hybrid DFT (HSE06) predicts that C4H7BrINS2 in Cc, No. 9 has a formation energy of -0.16 eV per atom.

mBEEF gives Ru5RhPt2 in P3m1 (remark: doubtful: it includes the strain energy of another functional's geometry) a formation energy of 0.01 eV per atom.